DFT results

Within r2SCAN meta-GGA, nitrogen vacancy (V_N) in the vicinity of the SiO2/GaN(1-100) interface (d = 6.2 Å from interface 2 into GaN, NN: 4 Ga) (remark: one site in one model; one charge is only metastable; the same calculation in HSE06 missed its lab check) is found to have a +3/+2 trap level above the GaN valence band edge of -0.16 eV, a +3/+1 trap level above the GaN valence band edge of -0.16 eV, a +2/+1 trap level above the GaN valence band edge of -0.16 eV and a 0/-1 trap level above the GaN valence band edge of 2.57 eV.
interstitial H near the interface of Si3N4 on the polar faces of GaN (1.8 Å into the amorphous Si3N4 from interface 2, the N face, (000-1), of GaN against Si3N4, bonded to 1 N at charge +1, bonded to 1 Si at charge -1) was studied in HSE06 hybrid DFT (remark: one site in one model; one charge is only metastable; the H stays a proton, with its electrons on the stack's own atoms; this method missed its lab check), where its +1/0 trap level above the GaN valence band edge equals 3.86 eV, its conduction band minimum of GaN minus the (+1/0) charge transition level equals -0.65 eV, its (+1/0) charge transition level above the a-Si3N4 VBM equals 3.52 eV and its E_c − E(+1/0), amorphous Si3N4 equals 0.92 eV.
Within r2SCAN meta-GGA, an H interstitial near where pseudomorphic Al0.25Ga0.75N meets the (0001) face of GaN (0.1 Å into the Al0.25Ga0.75N from interface 2, the N face, (000-1), of GaN against Al0.25Ga0.75N, bonded to 1 Ga + 1 N at charge +1, bonded to 1 Al + 2 Ga at charge -1) (remark: one site in one model; its depth differs with its charge; the same calculation in HSE06 missed its lab check) is found to have a +1/-1 trap level above the GaN valence band edge of 2.16 eV.
Within r2SCAN meta-GGA, a near-interface interstitial H atom in the Al2O3-on-GaN(0001) stack (depth 0.8 Å in GaN from interface 2 (N-polar (000-1) GaN/Al2O3), q = +1: bonded to 1 N, q = -1: bonded to 3 Al) (remark: one site in one model; one charge is only metastable; the H stays a proton, with its electrons on the stack's own atoms; the same calculation in HSE06 missed its lab check) is found to have a +1/0 trap level above the GaN valence band edge of 3.83 eV.
a Ga dangling bond (backed by three N) with added Cl near the interface of Al2SiO5 on GaN(0001) (0.8 Å into the GaN from its (0001) gallium-face interface with Al2SiO5 (interface 1)) was studied in TASK (remark: one site in one model; one charge is only metastable; a lower structure may be missing; the passivant also bonds to other atoms; includes a wider rearrangement of the stack; the same calculation in HSE06 missed its lab check), where its +2/0 trap level above the GaN valence band edge equals -0.06 eV and its +1/0 trap level above the GaN valence band edge equals -0.43 eV.
Within HISS, a dangling bond on an N atom bonded to three Ga, near the HfO2–GaN(0001) interface (1.3 Å into the GaN from its (000-1) nitrogen-face interface with HfO2 (interface 2)) (remark: one site in one model; a metastable level in HSE06; the same calculation in HSE06 failed its lab check on Si and SiC) is found to have a 0/-1 trap level above the GaN valence band edge of 1.92 eV.
Within HSE06 hybrid DFT, V_Ga close to the coherent Al0.5Ga0.5N/GaN(0001) heterointerface, Al0.5Ga0.5N strained to GaN (Al0.5Ga0.5N side of interface 2, which is the N-polar (000-1) face of GaN, 6.0 Å in, 4 N nearest neighbours) (remark: one site in one model; a nearby site is lower; a lower state of another sort isn't counted; this method missed its lab check) is found to have a -2/-3 trap level above the GaN valence band edge of 1.95 eV, a conduction band minimum of GaN minus the (-2/-3) charge transition level of 1.26 eV, a -2/-3 trap level above the Al0.5Ga0.5N valence band edge of 2.42 eV and a conduction band minimum of Al0.5Ga0.5N minus the (-2/-3) charge transition level of 1.73 eV.